formula & space group & case & method & result \\
\hline
Ti2AlN & P63/mmc & +2% uniaxial strain along [1-100] & HSE06 & softest optical mode frequency at q = 0 (negative if unstable) 110.2 cm⁻¹ \\
Ag₈CuNi & Cmmm, #65 & biaxially strained by +3% in the (001) plane & HISS & theoretical band gap 0.0 eV \\